Calculations on an I atom (bonded to Hf, and to Ti of the surface; one of 3 alike) of intact adsorbed HfI4 on surface-hydroxylated anatase TiO₂(001) (4.7 OH_t/nm²) (surface concentration Γ = 0.78 nm⁻²) with r²SCAN ΔSCF on r²SCAN+rVV10 geometries (remark: its lab check passed, but had no case like this; the real surface's full reconstruction is left out) yield a BE(I 3d5/2) relative to E_vac of the surface prior to adsorption (single-line experimental calibration) of 624.73 eV.
With r²SCAN ΔSCF on r²SCAN+rVV10 geometries, we obtain for an I atom (in I3Ti; bonded to Ti, and to Co and Si of the surface) of reacted TiI4 (split into I3Ti (on Co and Si) and I (on Co and Si)) on Si-terminated bare CoSi₂(111) surface (outermost trilayer Si-Co-Si) (surface concentration Γ = 0.91 nm⁻²) (remark: its lab check passed, but had no case like this; other products may be lower) an I 3d5/2 BE (vs. E_F, one-point calibration to experiment) of 619.58 eV.
With HSE06 ΔSCF on r²SCAN+rVV10 geometries, we obtain for an I atom (bonded to Si of the surface) of reacted TiI4 (split into ClI3Ti (with Cl from the slab, with no bond to the surface) and I (on Si)) on Cl–Si(100)(2×1) with one Si–Cl bond per dimer atom (surface concentration Γ = 0.85 nm⁻²) (remark: its lab check passed, but had no case like this; other products may be lower) a BE(I 3d5/2) relative to E_vac of the surface prior to adsorption (single-line experimental calibration) of 625.03 eV.
Calculations on an I atom (bonded to Si, and to Hf of the surface) of intact adsorbed SiI4 on hydroxyl-covered monoclinic HfO₂(1̄11) with OH densities of 2.3 nm⁻² (terminal) and 2.3 nm⁻² (bridging) (surface concentration Γ = 0.76 nm⁻²) with PBEsol ΔSCF on r²SCAN+rVV10 geometries (remark: its lab check passed, but had no case like this; partly dissociated, with a bond stretched by over 18%; at best metastable, as a reacted form is lower) yield a BE(I 3d5/2) relative to E_vac of the surface prior to adsorption (single-line experimental calibration) of 624.82 eV.